With LDA on r2SCAN+rVV10 geometries, we obtain for a free-standing (101) slab of polar orthorhombic (Pca21) HfO2 with 12 cation layers (bulk P ∥ c, clean slab) (remark: not checked against measurements; includes the effect of the field from its faces' net charge; it may have no barrier to the lower form; only metastable) a surface excess energy per unit area relative to the parent crystal, averaged over both sides of 2.362 J/m2 and an energy with respect to the bulk monoclinic (P21/c) phase of 495.7 meV per cation.
With HSE, we obtain for near-interface H interstitial in SiO2/Si(111) (d = 2.0 Å from interface 2 into a-SiO2, bonding: 1 O (q = +1), 1 H (q = -1)) (remark: one site in one model; the defect moves or rebonds away from this site; this method missed its lab check) an ε_vert(-1→0) − EV(Si) of 0.51 eV, a reorganisation energy released in charge state 0 after vertical charge transition from -1 of 0.50 eV and a mass-weighted structural difference between the equilibrium geometries in charge states 0 and -1 of 3.2 amu^½ Å.